Computed values

Calculations on Si(NCO)4 adsorbed on a full inhibitor layer of butanethiol (bound by BuSH → C4H9S* + ½ H2; 6.1 per nm²) on bare Cu(111) slab (1.48 nm² supercell) with optB88-vdW//r2SCAN+rVV10 (remark: not checked against measurements) yield an adsorption energy for molecular (undissociated) adsorption, negative if favorable of -0.56 eV. Calculations on the reaction C4H9S* → C4H8 + S* + H* at a full inhibitor layer of butanethiol (bound by BuSH → C4H9S* + H*; 0.8 per nm²) on bare a-HfO2 (1.19 nm² supercell) with transition-state theory on ωB97M-V//r2SCAN+rVV10 (remark: r2SCAN+rVV10 missed its lab check on layers' densities and losses; one patch of a glass that a learned potential made) yield a log10(r_net / s⁻¹) per site at 150 °C, competing reactions neglected of -18.7, a log10(r_net / s⁻¹) per site at 250 °C, competing reactions neglected of -12.5, a log10(r_net / s⁻¹) per site at 350 °C, competing reactions neglected of -8.4 and a log10(r_net / s⁻¹) per site at 450 °C, competing reactions neglected of -5.3. With transition-state theory on r2SCAN+rVV10, we obtain for the reaction WF6 → WF5* + F* at a full inhibitor layer of acetylacetone (enol) (bound by Hacac → C5H7O2* + ½ H2; 2.7 per nm²), less one molecule per cell, on bare W(110) slab (supercell area 1.48 nm², p_gas = 10 Pa) (remark: not checked against measurements; an unconfirmed saddle; with estimated vibrations) an Arrhenius activation energy at 400 °C, relative to the adsorbed state of 0.07 eV, a log10 of the prefactor of the reaction from the adsorbed state in s⁻¹ at 400 °C of 13.3, a log10 of the rate constant from the adsorbed state in s⁻¹ at 400 °C of 12.7, a log10 of the reverse rate constant in s⁻¹ at 400 °C of -0.8 and a log10 of the probability of reaction per gas-surface collision at 400 °C of 0.0. Calculations on the reaction Si-H* + HfCl4 → Si-HfCl3* + HCl on Si(100)-(2×1):NH2,H (one pair per dimer, NH2 confined to one side of the dimer row) (supercell area 1.18 nm², p_gas = 10 Pa) with transition-state theory on ωB97M-V//r2SCAN+rVV10 (remark: r2SCAN+rVV10 missed its lab check on sticking probabilities; with estimated vibrations) yield a log10(r_net / s⁻¹) per site at 150 °C, competing reactions neglected of -16.7, a log10(r_net / s⁻¹) per site at 250 °C, competing reactions neglected of -10.8, a log10(r_net / s⁻¹) per site at 350 °C, competing reactions neglected of -6.7 and a log10(r_net / s⁻¹) per site at 450 °C, competing reactions neglected of -4.7. With transition-state theory on ωB97M-V//r2SCAN+rVV10, we obtain for the reaction Hf(NEtMe)4 → Hf(NEtMe)3* + NEtMe* (Hf(NEtMe)4 = tetrakis(ethylmethylamido)hafnium) on amorphous Al2O3 surface with 7.2 F atoms per nm² (supercell area 2.22 nm², p_gas = 10 Pa) (remark: r2SCAN+rVV10 missed its lab check on sticking probabilities; includes a rearrangement of the surface; one patch of a glass that a learned potential made; the slab has a lower form) a log10(r_net / s⁻¹) per site at 150 °C, competing reactions neglected of 2.0, a log10(r_net / s⁻¹) per site at 250 °C, competing reactions neglected of 3.8, a log10(r_net / s⁻¹) per site at 350 °C, competing reactions neglected of 4.0 and a log10(r_net / s⁻¹) per site at 450 °C, competing reactions neglected of 4.0. Calculations on the reaction Mo(CO)6 → Mo(CO)5* + CO on GaN(0001) with 3/4 ML OH and 1/4 ML H2O on the top-layer Ga atoms (supercell area 1.05 nm², p_gas = 10 Pa) with transition-state theory on HSE06-D3(BJ)//r2SCAN+rVV10 (remark: r2SCAN+rVV10 missed its lab check on sticking probabilities; the polar slab has an unscreened field; the slab has a lower form) yield a log10(r_net / s⁻¹) per site at 150 °C, competing reactions neglected of -11.7, a log10(r_net / s⁻¹) per site at 250 °C, competing reactions neglected of -9.5, a log10(r_net / s⁻¹) per site at 350 °C, competing reactions neglected of -7.9 and a log10(r_net / s⁻¹) per site at 450 °C, competing reactions neglected of -6.8. With rev-vdW-DF2//r2SCAN+rVV10, we obtain for the reaction Mo(CO)6 → Mo(CO)5* + CO* at a full inhibitor layer of thiophene (bound by thiophene → C4H3S* + ½ H2; 3.9 per nm²), less one molecule per cell, on clean TiN (100) facet (1.78 nm² supercell) (remark: not checked against measurements; other bonds change too; the inhibitors move aside, over an unknown barrier) a ΔE, separated reactants → adsorbed products of -0.63 eV. With transition-state theory on r2SCAN+rVV10, we obtain for the reaction O-H* + RuCp2 → O-Ru(C5H5)* + CpH (RuCp2 = bis(cyclopentadienyl)ruthenium) on amorphous SiO2 after drying, with exposed, strained Si and a free OH coverage of 1.4 per nm² (supercell area 1.45 nm², p_gas = 10 Pa) (remark: this method missed its lab check on sticking probabilities; one patch of a glass that a learned potential made; the slab has a lower form) an Arrhenius activation energy at 250 °C, relative to the adsorbed state of 1.96 eV, a log10 of the prefactor of the reaction from the adsorbed state in s⁻¹ at 250 °C of 12.1, a log10 of the rate constant from the adsorbed state in s⁻¹ at 250 °C of -6.7, a log10 of the reverse rate constant in s⁻¹ at 250 °C of 6.3 and a log10 of the probability of reaction per gas-surface collision at 250 °C of -18.7. With transition-state theory on HSE06-D3(BJ)//r2SCAN+rVV10, we obtain for the reaction Ru(EtCp)2 → C14H17Ru* + H* (by C-H scission, and then H2O leaves to the gas; Ru(EtCp)2 = bis(ethylcyclopentadienyl)ruthenium) at a full inhibitor layer of butanethiol (bound by BuSH + OH* → C4H9S* + H2O; 4.1 per nm²), less one molecule per cell, on amorphous MoO3 with 4.1 OH/nm² (model of the native oxide on Mo) (supercell area 1.46 nm², p_gas = 10 Pa) (remark: not checked against measurements; one patch of a glass that a learned potential made; with estimated vibrations) a log10 of the rate constant from the adsorbed state in s⁻¹ at 250 °C of -7.6. Calculations on the reaction [C4H9S]* + HfCl4 → Cl* + [C4H9S]HfCl3 at a full inhibitor layer of butanethiol (bound by BuSH → C4H9S* + ½ H2; 5.7 per nm²) on bare Ir(111) slab (supercell area 1.59 nm², p_gas = 10 Pa) with transition-state theory on rev-vdW-DF2//r2SCAN+rVV10 (remark: not checked against measurements; from a constrained structure, not a true saddle; the top may be a constrained point on the way into the layer; with estimated vibrations) yield a log10(r_net / s⁻¹) per site at 150 °C, competing reactions neglected of -34.2, a log10(r_net / s⁻¹) per site at 250 °C, competing reactions neglected of -27.7 and a log10(r_net / s⁻¹) per site at 350 °C, competing reactions neglected of -23.2. With transition-state theory on r2SCAN+rVV10, we obtain for the reaction [C4H9S]* + Hf(NMe2)4 → NMe2* + [C4H9S]Hf(NMe2)3 (Hf(NMe2)4 = tetrakis(dimethylamido)hafnium) at a full inhibitor layer of butanethiol (bound by BuSH + OH* → C4H9S* + H2O; 5.8 per nm²) on hydroxylated (0001) face of hexagonal La2O3 at an areal OH density of 10.0 nm⁻² (supercell area 1.20 nm², p_gas = 10 Pa) (remark: not checked against measurements; from a constrained structure, not a true saddle; the slab has a lower form; the surface has many forms, and lower ones may exist; with estimated vibrations) an Arrhenius activation energy at 250 °C, relative to the adsorbed state of 9.29 eV, a log10 of the prefactor of the reaction from the adsorbed state in s⁻¹ at 250 °C of 7.2, a log10 of the rate constant from the adsorbed state in s⁻¹ at 250 °C of -82.3 and a log10 of the probability of reaction per gas-surface collision at 250 °C of -96.4. Calculations on tricarbonyl(trimethylenemethane)ruthenium adsorbed on bare NiAl(110) (0.92 nm² cell) with transition-state theory on rev-vdW-DF2//r2SCAN+rVV10 (remark: not checked against measurements; the adsorbed molecule has a nearly broken bond) yield an Arrhenius activation energy for molecular desorption (250 °C) of 1.22 eV, a log10(k_des/s⁻¹) for molecular desorption at 150 °C of 4.9, a log10(k_des/s⁻¹) for molecular desorption at 250 °C of 7.7, a log10(k_des/s⁻¹) for molecular desorption at 350 °C of 9.6 and a log10(k_des/s⁻¹) for molecular desorption at 450 °C of 10.9. Calculations on the reaction RuCp2 → Ru(C5H5)* + C5H5* (RuCp2 = bis(cyclopentadienyl)ruthenium) on NiSi(010) (bare, space group Pnma, shortest axis b) (1.13 nm² supercell) with rev-vdW-DF2//r2SCAN+rVV10 (remark: r2SCAN+rVV10 missed its lab check on barriers; a higher saddle may lie on the way; a structure isn't fully relaxed; crowded by its periodic images; the adsorbed molecule has a nearly broken bond; the path was followed in a higher electronic state; the slab has a lower form) yield an activation barrier from the adsorbed state of 1.41 eV. With transition-state theory on r2SCAN+rVV10, we obtain for the reaction Mo(NtBu)2(NMe2)* + H2 → MoH(NtBu)2* + HNMe2 on amorphous Ta2O5 substrate (OH density 4.7/nm²) after the Mo(NtBu)2(NMe2)2 precursor chemisorbs on O-H* and loses one amido ligand as dimethylamine to leave O-Mo(NtBu)2(NMe2)* (supercell area 1.27 nm², p_gas = 10 Pa) (remark: not checked against measurements; one patch of a glass that a learned potential made; the reference surface relaxed to a lower form; the slab has a lower form) an Arrhenius activation energy at 250 °C, relative to the adsorbed state of 1.09 eV, a log10 of the prefactor of the reaction from the adsorbed state in s⁻¹ at 250 °C of 10.1, a log10 of the rate constant from the adsorbed state in s⁻¹ at 250 °C of -0.4, a log10 of the reverse rate constant in s⁻¹ at 250 °C of 0.7, an Ea for desorption of the gaseous product (Arrhenius, 250 °C) of 1.17 eV and a log10(A_des / s⁻¹) for the gaseous product at 250 °C of 17.5. Calculations on the reaction O-H* + MoO2Br2 → O-MoO2Br* + HBr on disordered RuO2 layer on Ru(0001), with 3.8 OH per nm² (a model of ruthenium's native oxide) (supercell area 1.57 nm², p_gas = 10 Pa) with transition-state theory on r2SCAN+rVV10 (remark: this method missed its lab check on sticking probabilities; includes a change of the surface's moments; one patch of a glass that a learned potential made; the adsorbed molecule has a nearly broken bond; the product isn't quite the equation's) yield a log10(r_net / s⁻¹) per site at 150 °C, competing reactions neglected of -3.5, a log10(r_net / s⁻¹) per site at 250 °C, competing reactions neglected of 0.3, a log10(r_net / s⁻¹) per site at 350 °C, competing reactions neglected of 2.8 and a log10(r_net / s⁻¹) per site at 450 °C, competing reactions neglected of 4.0. Calculations on the reaction Ru(tmm)(CO)3 → C7H5O3Ru* + H* (by C-H scission; Ru(tmm)(CO)3 = tricarbonyl(trimethylenemethane)ruthenium) at a full inhibitor layer of butyltrihydroxysilane (bound by Si(nBu)(OH)3 → SiC4H11O3* + ½ H2; 5.1 per nm²) on bare Ru(0001) (1.57 nm² cell, gas at 10 Pa) with transition-state theory on rev-vdW-DF2//r2SCAN+rVV10 (remark: not checked against measurements; from a constrained structure, not a true saddle; the inhibitors move aside, over an unknown barrier; with estimated vibrations) yield an Arrhenius activation energy at 250 °C, relative to the adsorbed state of 4.08 eV, a log10 of the rate constant from the adsorbed state in s⁻¹ at 250 °C of -26.9 and a log10 of the probability of reaction per gas-surface collision at 250 °C of -42.4. With rev-vdW-DF2//r2SCAN+rVV10, we obtain for the reaction N-H* + Hf(NMe2)4 → N-Hf(NMe2)3* + HNMe2 (Hf(NMe2)4 = tetrakis(dimethylamido)hafnium) at a full inhibitor layer of 1,2-ethanedithiol (bound by ethanedithiol + NH2* → C2H5S2* + NH3; 3.4 per nm²) on amorphous Si3N4 with 4.3 NH2 and 4.3 NH per nm² (1.16 nm² cell) (remark: not checked against measurements; its edge-sharing tetrahedra may be unusually reactive; one patch of a glass that a learned potential made; the reference layer relaxed to a lower form; the slab has a lower form) a ΔE, separated reactants → adsorbed products of 1.24 eV. Calculations on the reaction Hf(NMe2)4 → Hf(NMe2)3* + NMe2* (Hf(NMe2)4 = tetrakis(dimethylamido)hafnium) at a full inhibitor layer of (dimethylamino)trimethylsilane (bound by SiMe3(NMe2) → SiC5H14N* + H*; 2.7 per nm²) on clean CoSi2(111) terminated by a Si-Co-Si trilayer (1.10 nm² supercell) with optB88-vdW//r2SCAN+rVV10 (remark: not checked against measurements; a surface atom is drawn up, over an unknown barrier; from a constrained structure, not a true saddle) yield an apparent barrier (transition state vs. separated reactants) of 3.27 eV, an activation barrier from the adsorbed state of 4.26 eV and a ΔETS, inhibited minus uninhibited surface, each at its best site of 5.79 eV. With optB88-vdW//r2SCAN+rVV10, we obtain for the reaction Mo(CO)6 → Mo(CO)5* + CO on θ-TaN(0001) bearing a full NH overlayer in the N sites of the following layer (0.89 nm² supercell) (remark: r2SCAN+rVV10 missed its lab check on barriers; a structure isn't fully relaxed; its electronic state is in doubt) an activation barrier from the adsorbed state of 1.29 eV and an apparent barrier (transition state vs. separated reactants) of 0.77 eV. Calculations on the reaction [C6H6N]* + Ru(tmm)(CO)3 → [C6H6N]Ru(tmm)(CO)2* + CO (Ru(tmm)(CO)3 = tricarbonyl(trimethylenemethane)ruthenium) at a full inhibitor layer of aniline (bound by aniline → C6H6N* + ½ H2; 3.0 per nm²), less one molecule per cell, on bare Rh(111) (0.99 nm² cell, gas at 10 Pa) with transition-state theory on rev-vdW-DF2//r2SCAN+rVV10 (remark: not checked against measurements; from a constrained structure, not a true saddle; its electronic state is in doubt; r2SCAN+rVV10's magnetism here may be an artefact; the product can fall back, so it assumes a further step that takes 1 s; with estimated vibrations) yield a log10(r_net / s⁻¹) per site at 150 °C, competing reactions neglected of 0.5, a log10(r_net / s⁻¹) per site at 250 °C, competing reactions neglected of -0.9 and a log10(r_net / s⁻¹) per site at 350 °C, competing reactions neglected of -2.3. Calculations on the initial uptake of dicarbonyl(cyclopentadienyl)cobalt with no inhibitor on bare Co(0001) surface relative to amorphous SiO2 with 4.1 OH nm⁻² (precursor pressure at the surface 10 Pa) with transition-state theory on rev-vdW-DF2//r2SCAN+rVV10 (no better than guessing on published processes) (remark: this method missed its lab check on sticking probabilities; first steps on ideal surfaces, not a film's selectivity; one patch of a glass that a learned potential made; the slab has a lower form; this approach missed its lab check on selectivity; uptake on Co(0001) may be too high; uptake on SiO2 may be too low) yield a log10 of the Co(0001)/SiO2 uptake rate ratio at 150 °C of 18.4, a log10 of the Co(0001)/SiO2 uptake rate ratio at 250 °C of 15.8 and a log10 of the Co(0001)/SiO2 uptake rate ratio at 350 °C of 13.9. With RPBE//r2SCAN+rVV10, we obtain for the reaction Ru(EtCp)2 → C14H17Ru* + H* (by C-H scission, with the H going to the surface's O; Ru(EtCp)2 = bis(ethylcyclopentadienyl)ruthenium) on Mo(110)-(2×1)-O (0.5 ML, threefold hollow sites) (1.12 nm² supercell) (remark: not checked against measurements) a ΔE, separated reactants → adsorbed products of 1.23 eV. Calculations on the reaction Si(nPr)(OMe)3 → Si(nPr)(OMe)2* + OMe* (with one of the surface's OH pulled off it and onto the Si in the product's settled form, so that the unit has no bond to the surface; Si(nPr)(OMe)3 = trimethoxy(propyl)silane) on Cu2O(100) with 5.6 bridging OH per nm² (a model of copper's native oxide) (1.43 nm² cell) with rev-vdW-DF2//r2SCAN+rVV10 (remark: not checked against measurements; a product has no bond to the surface, and might desorb) yield an energy of the adsorbed products relative to the separated reactants, with surface annealing of -1.02 eV. With transition-state theory on r2SCAN+rVV10, we obtain for H2O adsorbed on a full inhibitor layer of trimethoxy(propyl)silane (bound by Si(nPr)(OMe)3 + H* → SiC5H13O2* + CH4O; 2.0 per nm²) on amorphous WO3 with an OH density of 4.1 nm⁻², as a model of native W oxide (1.46 nm² supercell) (remark: this method missed its lab check on layers' densities and losses; one patch of a glass that a learned potential made) an Arrhenius activation energy for molecular desorption (250 °C) of 0.26 eV, a log10(ν_des / s⁻¹) for desorption of the intact molecule at 250 °C of 14.9, a log10(k_des/s⁻¹) for molecular desorption at 150 °C of 11.8, a log10(k_des/s⁻¹) for molecular desorption at 250 °C of 12.4, a log10(k_des/s⁻¹) for molecular desorption at 350 °C of 12.8 and a log10(k_des/s⁻¹) for molecular desorption at 450 °C of 13.0.